DFT results

With TASK on r2SCAN+rVV10 geometries, we obtain for a wurtzite-phase Al0.67Sc0.33N (0001) layer between two grounded Ru (0001) contacts (8 cation planes thick, ordered alloy with zigzag chains of the rarer cation, hcp Ru strained to fit the film, abrupt single-domain model, with 1/3 N added for each outermost cation at its top interface) (remark: not checked against measurements) a change in mean electron barrier of both interfaces on polarization reversal (P_up − P_down) of -0.24 eV.
Calculations on the short-circuited W(110)/Pca2_1-ZrO2(001)/W(110) heterostructure (8 cation planes thick, bcc W strained to fit the film, abrupt single-domain model, polarization counted from cubic fluorite, with 1/2 H added for each outermost cation at its top interface) with LDA on r2SCAN+rVV10 geometries (remark: not checked against measurements) yield a change in mean electron barrier of both interfaces on polarization reversal (P_up − P_down) of -0.08 eV and a [E(P↑) − E(P↓)]/A of -0.10 J m-2.